formula & symmetry & case & method & remark & result \\
\hline
orthorhombic NbVN₂ & Pmm2 & +1% uniaxial strain along [010] & r2SCAN & - & density of states within about 0.2 eV of the Fermi level 0.108 states/eV per atom; energy relative to the unstrained cell 1.556 meV/atom; uniaxial stress, positive in tension 5.361 GPa \\
rhombohedral Sr₃BiO₆ & R3̄ & +1% uniaxial strain along [0001], other dimensions held & r2SCAN & - & energy relative to the unstrained cell 0.403 meV/atom; uniaxial stress, positive in tension 1.082 GPa \\
orthorhombic PbSnS₂ & Amm2 & -0.5% biaxial strain in the (001) plane & LDA & - & theoretical smallest direct gap 0.610 eV \\
monoclinic Co₄Pt₅Ni & P2/m & - & r2SCAN & - & density of states within about 0.2 eV of the Fermi level 0.755 states/eV per atom; spin polarisation near the Fermi level -59.35 %; largest spin moment on one atom 2.125 μB \\
1T-VS₂ & - & at 1.5 GPa & r2SCAN+D3(BJ) & - & change in volume -3.042 % \\
tetragonal ScNb₄Fe₅ & P4/mmm & - & MACE-MPA-0 (machine-learned potential) & - & volume 14.6 Å³ per atom \\
trigonal BaIrRhO₆ & P312 & at 4 GPa & optPBE-vdW & - & volume 14.5 Å³ per atom \\
CdZn3S2Te2 & R3m & - & vdW-DF-cx & - & volume 24.7 Å³ per atom \\
RbIBr6 & R-3m & - & r2SCAN & - & volume 38.8 Å³ per atom \\
tetragonal Mn₅Mo₂ & I4/mmm & - & PBEsol & doubtful & elastic constant C13 154.1 GPa; elastic constant C33 340.5 GPa; elastic constant C44 96.61 GPa; largest spin moment on one atom 2.393 μB; Poisson's ratio (Hill average) 0.295; longitudinal speed of sound in a polycrystal 5.299 km/s \\
monoclinic Sn₄C₅ & C2/m & on the lattice of Sn4N5 & WC & - & density of states within about 0.2 eV of the Fermi level 0.533 states/eV per atom \\
hexagonal Mg₂CuAl & P6₃/mmc & - & EAM (force field) & - & elastic constant C44 22.08 GPa; Poisson's ratio (Hill average) 0.403; longitudinal speed of sound in a polycrystal 5.065 km/s; transverse speed of sound in a polycrystal 2.038 km/s; elastic Debye temperature 256.4 K \\
trigonal In₅AlP₄Sb₂ & P3m1 & - & PBEsol & - & volume 27.3 Å³ per atom \\
Ruddlesden–Popper Li₂SrNb₂O₇ & I4/mmm & +1% biaxial strain in the (001) plane & HSE06 & - & strain normal to the (001) plane -1.335 % \\
tetragonal GdCoGe₃ & I4mm & on the lattice of LaCoGe3 & HSE06 & - & density of states within about 0.2 eV of the Fermi level 0.256 states/eV per atom; spin polarisation near the Fermi level -7.62 %; largest spin moment on one atom 7.123 μB \\
orthorhombic CrSCl & Pmmn & - & LDA (VWN)+U & - & largest spin moment on one atom 2.925 μB \\